Calculated properties

With RPBE-D3//r²SCAN+rVV10, we obtain for pyridine adsorbed on Ge(100)-(2×1), with one H on each dimer atom (coverage 0.78 × 10¹⁴ cm⁻², molecular state) (remark: not checked against measurements) an adsorption energy (negative if bound) of -0.28 eV.